Simulation summary

PET-OMat-S (machine-learned potential) predicts that antifluorite dimagnesium stannide (Fm-3m) has a formation energy of -0.18 eV per atom. In experiments on Mg2Sn (Fm-3m), the formation enthalpy is -76.57 kJ/mol, or -0.2645 eV/atom (antifluorite, 300 K). SCAN gives MgCuSn (F-43m) a formation energy of -0.26 eV per atom. RPBE predicts that Ge3Si3N8 (P-6) (remark: doubtful: it includes the strain energy of another functional's geometry) has a formation energy of -0.30 eV per atom. DFT (PBE) predicts that tetragonal La2CoCuSb4 (P-4m2) has a formation energy of -0.67 eV per atom. DFT (PBEsol) predicts that trigonal Li18Ga5Si3 (P3m1) (remark: doubtful: it includes the strain energy of another functional's geometry) has a formation energy of -0.24 eV per atom. DFT-LDA predicts that trigonal WReS3Te (P3m1) (remark: doubtful: it includes the strain energy of another functional's geometry) has a formation energy of -0.45 eV per atom. PBE+D3(BJ)+SOC predicts that tetragonal Pb3CGe2 (I-4m2) (remark: doubtful: it includes the strain energy of another functional's geometry) has a formation energy of 0.84 eV per atom. SevenNet-l3i5 (machine-learned potential) gives orthorhombic MgZn2O3 (Imm2) a formation energy of -1.83 eV per atom. DFT (PBEsol) predicts that tetragonal ScZrMnCo (P4mm) has a formation energy of -0.17 eV per atom. optB88-vdW predicts that trigonal In4Se3S (P3m1) has a formation energy of -0.58 eV per atom. DFT (PBEsol) predicts that monoclinic CdMnS2 (Cm) has a formation energy of -0.55 eV per atom. DFT (PBEsol) gives trigonal In3GaN4 (P3m1) a formation energy of -0.09 eV per atom. PET-OMat-S (machine-learned potential) gives Pd2GeSi (Pmn21) a formation energy of -0.48 eV per atom. MACE-MPA-0 (machine-learned potential) predicts that Sc2AlB3N6 (P3m1) (remark: doubtful: it includes the strain energy of another functional's geometry) has a formation energy of -0.58 eV per atom. DFT (PBE) gives V4AlC3 MAX phase a formation energy of -0.54 eV per atom. PET-OMat-S (machine-learned potential) predicts that a sheet of GeSnS2Se2 has a formation energy of -0.25 eV per atom.